Computed values

Formula & Space group & Method & Mean distance from Bi to its 4 nearest neighbours [Å] \\
\hline
Ga3AlPBi2As & Pmm2 & DFT (r2SCAN) & 2.684 \\